{"compound": "HI", "space_group": "Pnma, orthorhombic", "method": "HSE06+D3", "length of lattice vector a [Å]": 6.028, "lattice parameter b [Å]": 7.165, "unit-cell edge length c [Å]": 5.975, "crystal density [g/cm3]": 3.293, "⟨d_NN⟩ [Å]": 1.627, "experimental value": "HI (phase not stated): density = 3.58 g/cm³ (corrected to 0 K)"}
{"compound": "Ni2AgCuAl6", "space_group": "P3m1, trigonal", "method": "r2SCAN", "length of lattice vector a [Å]": 4.123, "unit-cell edge length c [Å]": 9.989, "crystal density [g/cm3]": 5.089, "⟨d_NN⟩ [Å]": 2.411, "shortest Cu–neighbor distance in the first coordination shell [Å]": 2.440, "maximum distance from Cu to its first-shell neighbors [Å]": 2.877}
{"compound": "TiTaCu5Pt", "space_group": "Pmm2, orthorhombic", "system": "(001)-plane biaxial strain: -2.4%", "method": "r2SCAN", "length of lattice vector a [Å]": 2.610, "lattice parameter b [Å]": 4.291, "unit-cell edge length c [Å]": 9.498, "crystal density [g/cm3]": 11.58, "⟨d_NN⟩ [Å]": 2.595, "shortest Ta–neighbor distance in the first coordination shell [Å]": 2.610}
{"compound": "B2 TiRu", "method": "r2SCAN", "length of lattice vector a [Å]": 3.066, "crystal density [g/cm3]": 8.579, "⟨d_NN⟩ [Å]": 2.655, "experimental value": "a = 3.067 Å (B2)"}
{"compound": "Sr2PdAg", "space_group": "P4/mmm, tetragonal", "method": "r2SCAN", "length of lattice vector a [Å]": 3.803, "unit-cell edge length c [Å]": 7.642, "crystal density [g/cm3]": 5.851, "⟨d_NN⟩ [Å]": 3.267}
{"compound": "ZrNi2P2", "space_group": "I4/mmm, tetragonal", "method": "r2SCAN", "length of lattice vector a [Å]": 3.693, "unit-cell edge length c [Å]": 9.437, "crystal density [g/cm3]": 6.979, "⟨d_NN⟩ [Å]": 2.348}
{"compound": "Pt9LiAg2", "space_group": "P-3m1", "method": "r2SCAN", "length of lattice vector a [Å]": 5.562, "unit-cell edge length c [Å]": 6.831, "crystal density [g/cm3]": 17.95, "⟨d_NN⟩ [Å]": 2.750, "shortest Pt–neighbor distance in the first coordination shell [Å]": 2.738, "maximum distance from Pt to its first-shell neighbors [Å]": 2.846}
{"compound": "B5Al3PSb7", "space_group": "Pmm2, orthorhombic", "system": "-0.8% [100] uniaxial strain", "method": "r2SCAN", "length of lattice vector a [Å]": 3.840, "lattice parameter b [Å]": 7.820, "unit-cell edge length c [Å]": 11.23, "crystal density [g/cm3]": 5.012, "⟨d_NN⟩ [Å]": 2.306, "shortest P–neighbor distance in the first coordination shell [Å]": 2.031}